{"compound": "NbTiSi2", "space_group": "#65", "method": "DFT-PBE", "calculated density [g/cm3]": 5.324, "mean nearest-neighbour (NN) spacing [angstrom]": 2.583, "a [angstrom]": 3.581, "b-axis length [angstrom]": 4.547, "cell length c [angstrom]": 7.546, "average nearest-neighbor distance at the 12-coordinate Nb site [angstrom]": 2.839}
{"compound": "ordered Sn0.3Si0.7", "space_group": "#160", "system": "-2.4% (0001) biaxial strain, out-of-plane dimension fixed", "method": "PET-OMat-S (machine-learned potential)", "strain energy per atom [meV/atom]": 14.54, "average of the two in-plane principal stresses (tension taken as positive) [GPa]": -4.167}